The reaction [C5H7O2]* + Zr(NMe2)4 → NMe2* + [C5H7O2]Zr(NMe2)3* (Zr(NMe2)4 = tetrakis(dimethylamido)zirconium) at a full inhibitor layer of acetylacetone (enol) (bound by Hacac → C5H7O2* + ½ H2; 3.4 per nm²), less one molecule per cell, on pristine TiN(100) (surface cell area 1.78 nm², p = 10 Pa) was studied in transition-state theory on rev-vdW-DF2//r²SCAN+rVV10 (remark: not checked against measurements; other bonds change too; with estimated vibrations), where its log10 of the rate constant of the reverse reaction in s⁻¹ at 250 °C equals 2.6. the reaction MoBr$_{2}$(CO)$_{3}$(g) + e⁻ → MoBr$_{2}$(CO)$_{2}$(g) + CO⁺(g) + 2e⁻ was studied in ωB97M-V//ωB97X-D3(BJ) (remark: not checked against measurements; a ground state's spin is unsure), where its thermochemical onset at 0 K equals 15.04 eV. the aqueous conversion of [Ni(SO4)(H2O)5] (octahedral, triplet, ligand bound by 1 sulfuryl O) to [Ni(SO4)(H2O)4] (octahedral, triplet, ligand bound by 2 sulfuryl O) (balanced by liquid water; ligand, in any protonation state: sulfate) was studied in LC-ωPBE-D3(BJ)/SMD//B3LYP-D4 with no outer waters (remark: not checked against measurements), where its standard Gibbs energy change at 25 °C equals 12.4 kJ mol⁻¹. Within HSE06 on r²SCAN+rVV10 geometries, perovskite CaTiO3 with 6 Hf for Ti in 8 formula units (one quasi-random cell, stress-free) (remark: not checked against measurements) is found to have an energy with respect to 0.25 CaTiO$_{3}$ + 0.75 CaHfO$_{3}$ in their perovskite phases of 51.4 meV per formula unit.